Calculated properties

With hybrid DFT (HSE06), we obtain for the (001) surface of RbH2I3O9 in P1 (ending in I (out of HI) over O (out of IO2) and O, from the bulk band edges) an ionization potential (IP) of 6.40 eV.
With r²SCAN with HSE06 band edges, we obtain for Sb on W's site in WO3 in P-421m (remark: The perfect crystal gains by a distortion that a defect or a carrier set off in another calculation, so it is probably unstable at 0 K, and these numbers are for the undistorted form) an emission bandwidth at room temperature for electron capture by a center of charge 0 of 0.65 eV.
With r²SCAN with HSE06 band edges, we obtain for O on P's site in K2LiAlP2 in Ibam (in the growth that favours it most) a formation energy with the Fermi level at midgap of 1.44 eV.
With DFT (r2SCAN), we obtain for a statistically disordered mixed crystal of Mg$_2$Si$_{0.486}$Sn$_{0.514}$ in Fm$\bar{3}$m an enthalpy of mixing of 15.6 meV/atom, an Ω (regular solution model) of 0.187 eV per shared site, a volumetric mass density of 2.90 g cm⁻³ and a relative volume of mixing ΔV$_{mix}$/V$_{Vegard}$ of 0.2 %.